With r2SCAN+rVV10 with HSE06 band edges, we obtain for P-4m2 Si3Ge(112) [diamond structure (110)] covered by P63mc AlN(11-20) a VBO (AlN relative to Si3Ge) of -3.06 eV and a CBO (AlN relative to Si3Ge) of 1.76 eV.
With r2SCAN+rVV10 with HSE06 band edges, we obtain for P42/mnm GeO2(100) on P63/m Si3N4(11-20) a VBO (GeO2 relative to Si3N4) of -0.113 eV and a CBO (GeO2 relative to Si3N4) of -2.15 eV.
With r2SCAN+rVV10 with HSE06 band edges, we obtain for Pnma BaCO3(100) covered by P42/mnm MgF2(101) a VBO (MgF2 relative to BaCO3) of -2.73 eV and a CBO (MgF2 relative to BaCO3) of 0.635 eV.
With r2SCAN+rVV10 with HSE06 band edges, we obtain for R3m MoS2(0001) covered by P-3m1 SnSe2(0001) a VBO (SnSe2 relative to MoS2) of -0.604 eV and a CBO (SnSe2 relative to MoS2) of -0.746 eV.
With r2SCAN+rVV10 with HSE06 band edges, we obtain for P63/mmc BaAgSb(10-10) covered by Fm-3m KBr(100) a VBO (KBr relative to BaAgSb) of -5.01 eV and a CBO (KBr relative to BaAgSb) of 0.152 eV.
With r2SCAN+rVV10 with HSE06 band edges, we obtain for R-3c Cr2O3(01-12) covered by Cmc21 Zn2PN3(100) a VBO (Zn2PN3 relative to Cr2O3) of 0.246 eV and a CBO (Zn2PN3 relative to Cr2O3) of -0.0866 eV.
Calculations on C2/c LaNbO4(110) covered by P-421m AgYTe2(001) with r2SCAN+rVV10 with HSE06 band edges yield a VBO (AgYTe2 relative to LaNbO4) of 1.82 eV and a CBO (AgYTe2 relative to LaNbO4) of -2.01 eV.
Calculations on Fm-3m CsF(110) covered by P42/mnm MgF2(110), coincidence cell 3 with r2SCAN+rVV10 with HSE06 band edges yield a VBO (MgF2 relative to CsF) of -2.14 eV and a CBO (MgF2 relative to CsF) of 0.149 eV.
Calculations on C2/c Bi2Se3O10(100) covered by Fm-3m SrF2(111) with r2SCAN+rVV10 with HSE06 band edges yield a VBO (SrF2 relative to Bi2Se3O10) of -1.14 eV and a CBO (SrF2 relative to Bi2Se3O10) of 3.24 eV.
Calculations on P63mc ZnO(11-20) on P-43m Cu3TaS4(100) with r2SCAN+rVV10 with HSE06 band edges yield a VBO (ZnO relative to Cu3TaS4) of -0.462 eV and a CBO (ZnO relative to Cu3TaS4) of -0.787 eV.
Calculations on Pm-3m CsPbF3(100) covered by Fm-3m KI(100) with r2SCAN+rVV10 with HSE06 band edges yield a VBO (KI relative to CsPbF3) of -0.547 eV and a CBO (KI relative to CsPbF3) of 1.40 eV.
Calculations on Pnma Ca3AsN(110) on I41/amd ScPO4(100) with r2SCAN+rVV10 with HSE06 band edges yield a VBO (Ca3AsN relative to ScPO4) of 5.52 eV and a CBO (Ca3AsN relative to ScPO4) of 0.439 eV.